Calculated properties

* bixbyite In2O3 (space group Ia-3), vacancy of O next to interstitial H, charge +1, C1 symmetry: RPBE at r2SCAN's lattice (remark: the H fills the vacancy) minimum H-In bond distance at the defect site 2.051 Å